non-crystalline AlOF, ligand transfer F* + AlCl(CH3)2 → Cl* + AlF(CH3)2, which hands Cl to a top Al atom (originally bonded to 4 F and 2 O), in-plane supercell area: 1.39 nm2 by r2SCAN+rVV10 (remark: this method missed its lab check on barriers; a higher saddle may lie on the way; a lower path may exist; a more strongly bound state lies off this path; one site of one small amorphous model; the barrier may be largely the molecule's release from another site; the starting site has a lower form) → max_(i<j) (E$_{j}$ − E$_{i}$) along the reaction path, including desorption 2.23 eV